Simulation summary

- Tl₂TcF₆ in P3̄m1: r2SCAN+rVV10 E_f -2.35 eV per atom
- K₂CoSe₂ in Ibam: r2SCAN meta-GGA E_f -1.01 eV per atom
- Ca₂PtSn in F4̄3m: DFT (PBE) E_f -0.64 eV per atom
- Ca₅Pt₃Au₂ in Cmcm: r2SCAN meta-GGA E_f -0.94 eV per atom
- LiCuCr2Se4 in R3m: r2SCAN+rVV10 E_f -0.84 eV per atom
- BaPdAl2Sn in P4/nmm: r2SCAN+rVV10 E_f -0.52 eV per atom
- CeYb3LuO5 in R3m: r2SCAN+U E_f -3.19 eV per atom
- WO₂Cl₂ in Pmc2₁: r2SCAN+D4 E_f -1.80 eV per atom; vs lab value: WO2Cl2 (phase not stated): formation enthalpy -780 kJ/mol (298 K)